First-principles data

formula & space group & case & theory & remark & density of states within about 0.2 eV of the Fermi level [states/eV per atom] \\
\hline
Mn$_3$Rh & - & film, in (111) orientation,, ~8 Å thick, outermost Mn replaced by Fe & HSEsol & doubtful: the cells may be in different spin or electronic states, so their differences needn't come from the stated change & 0.398 \\
MoCoNi2 & I4/mmm & (100) surface, 8.7 Å film & HSE & - & 0.546 \\